First-principles data

## β-Si3N4, vacancy-Hf pair (V_N–Hf_Si), on the N site with 3 Si neighbours at a mean 1.73 Å, net spin 0 μB at charge -1 and 1 μB at charge -2, in a metastable form at charge -2
DD-r²SCAN results
ε(2−/1−) − Ev: 5.58 eV
Ec − ε(2−/1−): 1.37 eV

## AlGaSb2 (#115), Ti atom occupying a Ga lattice site (Ti_Ga), an ordered alloy
G₀W₀@r²SCAN + r²SCAN+rVV10 relaxation energies results
remark: spin-orbit coupling matters here, and is left out; less sure for a partly filled d or f shell; not converged with the cell's size; not checked against measurements
ε(0/1+) − Ev: 0.52 eV

## α-Al2O3 (R-3c), As on O's site, net spin 1 μB at charge +2 and 0 μB at charge +1
HISS results
remark: one charge is never the lowest (negative U); this method missed its lab check
ε(1+/2+) − Ev: 3.60 eV
Ec − ε(1+/2+): 5.85 eV

## rock salt PbSe (#225), Br atom occupying a Se lattice site (Br_Se)
r²SCAN+rVV10 with HSE06 band edges + a hydrogenic model with r²SCAN's band mass results
remark: spin-orbit coupling matters here, and is left out; this method missed its lab check
ε(0/1+) − Ev: 0.72 eV
donor ionization energy (0/1+): 0.00 eV

## luzonite AlGa3As4 (#215), Na atom occupying an Al lattice site (Na_Al), an ordered alloy
HSE results
acceptor ionization energy (1−/0): 0.30 eV
Ec − ε(1−/0): 1.37 eV
ε(2−/1−) − Ev: 0.75 eV
Ec − ε(2−/1−): 0.93 eV

## m-HfO2, vacancy-Ti pair (V_O–Ti_Hf), in its lowest form at each charge
r²SCAN results
remark: not checked against measurements
ε(0/1+) − Ev: 3.43 eV
pressure derivative of the (+1/0) level position above the valence-band maximum: 6 meV/GPa
∂(E_CBM − ε(+1/0))/∂P: -1 meV/GPa

## Al3InP4 (#215), Li atom occupying an Al lattice site (Li_Al), an ordered alloy
r²SCAN with HSE06 band edges + a polaron self-interaction correction results
remark: may be too deep; a charge may not be stable; the host's gap may be too narrow
ε(2−/1−) − Ev: 0.98 eV
Ec − ε(2−/1−): 1.43 eV

## α-quartz SiO2 (#154), Na-Hf pair (Na_i–Hf_Si), net spin 0 μB at charge +1 and 1 μB at charge 0
DD-r²SCAN results
remark: one charge is never the lowest (negative U)
ε(0/1+) − Ev: 8.55 eV
donor ionization energy (0/1+): 2.03 eV

## Si2CN4 (#41), Cd atom occupying a C lattice site (Cd_C)
G₀W₀@r²SCAN + r²SCAN relaxation energies results
remark: the host's gap may be too narrow; a doubtful quasiparticle; not converged with the cell's size; not checked against measurements
ε(2−/0) − Ev: 4.18 eV

## cubic La2O3, W atom occupying a La lattice site (W_La), on the 24d site with 6 O neighbours at a mean 2.45 Å
DD-RSH-CAM results
remark: spin-orbit coupling matters here, and is left out; less sure for a partly filled d or f shell; r2SCAN misplaces the host's 4f levels; the host's gap may be too wide
acceptor ionization energy (1−/0): 5.28 eV
Ec − ε(1−/0): 0.94 eV
ε(2−/1−) − Ev: 5.67 eV
Ec − ε(2−/1−): 0.55 eV

## one excess Y atom in hydrogenated a-SiCN at 21 at.% H, mean over cells' lowest sites
DD-PBE0 on r²SCAN geometries results
remark: not checked against measurements; the glass is a bond-switching model; the guest binds to a flaw of the glass in some cells
ε(1+/3+) − Ev: 1.48 eV
ε(0/1+) − Ev: 3.11 eV

## 1T-SnSe2 (monolayer, free-standing), defect: Ni adatom
rev-vdW-DF2 results
remark: at one charge the adatom has sunk in, nearly as a split interstitial; such values missed their lab check
ε(1+/2+) − Ev: -0.57 eV
Ec − ε(1+/2+): 1.29 eV
(+2/+1) charge transition level relative to the vacuum level: -6.75 eV